Simulation summary

* Fe7Ni in Cmmm, +1.2% (001) biaxial strain: PBEsol cell volume per atom 11.0 Å3/atom
* Ti2VSn in Cmcm, constrained to the Ti2NbSn lattice: PBEsol DOS near E_F (about ±0.2 eV) 1.079 states/eV per atom
* Ru3Ge in Pm-3m: HSE06 lowest Γ-point phonon frequency excluding acoustic modes (imaginary reported as negative) 95.04 cm^-1
* CaScAl6 in P4/mmm, (001) biaxial strain, ε_∥ = +3%, ε_⊥ = 0: PET-OMat-S (machine-learned potential) strain energy 16.14 meV per atom, ⟨σ_∥⟩ (tension positive) 4.203 GPa